DFT results

Crystal  Space group  Case  Method  Remark  Result
rhombohedral LiYbTe2  R-3m  -  HSE  -  average electron effective mass 0.36 m_e
YCoFeGe2  I-4m2  -  GGA-PBEsol  -  electronic density of states near the Fermi level (within about 0.2 eV) 0.558 states/eV per atom
trigonal NbMoCdC  P-3m1  -  PET-OMAD-S (machine-learned potential)  -  GH 69.40 GPa; aggregate Young's modulus Y (VRH) 179.3 GPa; single-crystal elastic constant C11 248.3 GPa; single-crystal elastic constant C12 100.6 GPa; single-crystal elastic constant C13 95.72 GPa; single-crystal elastic constant C33 214.3 GPa
orthorhombic Ti4RhCu  Cmmm  -  PET-MAD-S 1.6 (machine-learned potential)  -  enthalpy of formation -0.4 eV/atom
rhombohedral GaBPAs  R3m  +2.4% equibiaxial strain in (0001)  evGW0@r2SCAN  -  calculated Eg 1.7 eV
monoclinic PtCuZn4  C2/m  -  r²SCAN  -  average distance from the Pt site to its 12 nearest neighbors 2.682 Å
rhombohedral V2Cr3Ru  R-3m  -  r²SCAN  -  electronic density of states near the Fermi level (within about 0.2 eV) 1.111 states/eV per atom; spin polarization near the Fermi level 25.12 %; largest local spin magnetic moment μ_spin 0.891 μ_B
tetragonal Co4Mo3  I4/mmm  -  r²SCAN  -  mass density 9.908 g/cc; average distance from each atom to its closest neighbor 2.489 Å; a-axis length 3.056 Å; c-axis lattice parameter 18.79 Å; average distance from the Co site to its 8 nearest neighbors 2.519 Å
MgAg2SnS4  I222  -  PET-OMAD-S (machine-learned potential)  -  GH 14.16 GPa; aggregate Young's modulus Y (VRH) 36.64 GPa; Voigt-Reuss-Hill Poisson ratio ν_VRH 0.294; vL (polycrystal) 3.245 km/s; transverse acoustic velocity vT in polycrystalline form 1.753 km/s; elastic Debye temperature θD 208.1 K
rhombohedral Sr2AuO2I  R-3m  using the Ba2AuO2I cell parameters  r²SCAN  -  single-crystal elastic constant C33 50.59 GPa; single-crystal elastic constant C44 10.03 GPa; Voigt-Reuss-Hill Poisson ratio ν_VRH 0.234; vL (polycrystal) 2.883 km/s; transverse acoustic velocity vT in polycrystalline form 1.700 km/s; elastic Debye temperature θD 182.9 K
rhombohedral B2Al5P7  R3m  -  HSE  -  calculated Eg^dir 2.052 eV
cubic LiScNiSi  F-43m  -  r²SCAN  -  average electron effective mass 0.84 m_e
orthorhombic Mn5Ni6Si  Immm  -  BEEF-vdW  doubtful: it includes the strain energy of another functional's geometry  enthalpy of formation -0.2 eV/atom
monoclinic C10H4I2N4S4  P21/c  -  rVV10  -  mass density 2.422 g/cc; average distance from each atom to its closest neighbor 1.378 Å; a-axis length 13.04 Å; unit-cell edge length b 5.326 Å; c-axis lattice parameter 11.34 Å; β angle of the conventional unit cell 101.8 °
ZnSiSbAs  I212121  -  PBE0  -  calculated Eg 1.6 eV
trigonal PtTeSe  P-3m1  -  rVV10  -  single-crystal elastic constant C33 47.07 GPa; single-crystal elastic constant C44 23.48 GPa; Voigt-Reuss-Hill Poisson ratio ν_VRH 0.281
Fe2Mn  Cmcm  -  PET-OMat-S (machine-learned potential)  -  bulk modulus B 132 GPa
orthorhombic CoPd2  Immm  +2.25% equibiaxial strain in (001)  r²SCAN  -  mean atomic volume 14 Å3/atom
triclinic CaAgAuSiTe3Se  P1  -  WC  doubtful: it includes the strain energy of another functional's geometry  enthalpy of formation -0.4 eV/atom
tetragonal MgAl2GeN4  I-42m  -  SG4  -  GH 97.68 GPa; aggregate Young's modulus Y (VRH) 248.8 GPa; single-crystal elastic constant C11 265.1 GPa; single-crystal elastic constant C12 133.4 GPa; single-crystal elastic constant C13 154.2 GPa
tetragonal Sn4PbSe5  I4/m  [100] axis strained uniaxially by -1.2%  GGA-PBEsol  -  energy difference ΔE with respect to the unstrained lattice 1.189 meV atom⁻¹; uniaxial stress (+ tensile, − compressive) -1.161 GPa
Li2SiSeO6  R3  -  HSE  -  average electron effective mass 0.86 m_e
monoclinic Ba3Sr3Pb2SbGe3  C2  -  r²SCAN  -  a-axis length 10.31 Å; unit-cell edge length b 12.26 Å; c-axis lattice parameter 6.771 Å; mass density 5.671 g/cc; average distance from each atom to its closest neighbor 3.172 Å; β angle of the conventional unit cell 102.1 °
tetragonal BaRuO4  I41/a  -  SevenNet-0 (machine-learned potential)  not the ground state; without LO-TO splitting  highest-frequency Γ mode without LO–TO splitting 782 1/cm
monoclinic C9H10As2  P21  -  rVV10  -  enthalpy of formation 0.1 eV/atom
TiGaBr6  R-3  -  r2SCAN+D3(BJ)  -  electronic density of states near the Fermi level (within about 0.2 eV) 0.306 states/eV per atom
AgCuCdSiSe4  I-4  -  r²SCAN  -  bulk modulus B 61 GPa
rhombohedral NbCo3  R-3m  -  MACE-MPA-0 (machine-learned potential)  -  GH 96.68 GPa; aggregate Young's modulus Y (VRH) 255.0 GPa; single-crystal elastic constant C11 387.2 GPa; single-crystal elastic constant C12 182.4 GPa; single-crystal elastic constant C13 145.6 GPa; single-crystal elastic constant C33 388.4 GPa
triclinic C10H2CuF12O4  P-1  under 3 GPa pressure  HSE06+D3(BJ)  -  calculated Eg 3.7 eV
tetragonal BaYSe2F  P4/mmm  -  LDA  -  bulk modulus B 66 GPa
orthorhombic YbNiIn2  Cmcm  [010] axis strained uniaxially by -1%  MACE-MPA-0 (machine-learned potential)  -  energy difference ΔE with respect to the unstrained lattice 0.324 meV atom⁻¹; uniaxial stress (+ tensile, − compressive) -0.471 GPa
MgTiCdGa  Pmmm  -1% biaxial strain in the (010) plane  LDA  -  mean atomic volume 17 Å3/atom